Calculated properties

crystal	theory	remark	electronic reaction energy [eV]	reaction free energy with each gas at 1 bar (200 °C) [eV]	reaction free energy with each gas at 1 bar (300 °C) [eV]	reaction free energy with each gas at 1 bar (400 °C) [eV]
reaction ScCl3(g) + 7/2 Si2Cl6(g) → ScSi(s) + 6 SiCl4(g)	RPBE//rev-vdW-DF2	this method missed its lab check, putting depositions too far uphill	0.32	-0.20	-0.28	-0.36
reaction CoCp2(g) + CH3OH(g) → Co(s) + 2 CpH(g) + HCHO(g)	optB88-vdW//rev-vdW-DF2	this method missed its lab check, putting depositions too far uphill	0.71	-0.13	-0.28	-0.42